Computed values

When SiC$_2$N$_4$ (No. 224) ((001) biaxial strain, ε = +1%) is calculated with r²SCAN, the volume is 20.9 Å³/atom.

When TaW$_4$ZrN$_6$ (No. 187) (at the lattice parameters of TaW$_4$MoN$_6$) is calculated with HSE, the calculated E$_{gap}$ is 0.00 eV.

We ran r²SCAN on Sn2Ge3Se3Te2 (R-3m) and found that its E$_{form}$ is -0.18 eV/atom.

When MnRhCoSi (F-43m) (-3% biaxial strain in the (001) plane) is calculated with LDA, the orbital magnetic moment of the most magnetic element is 0.035 μB.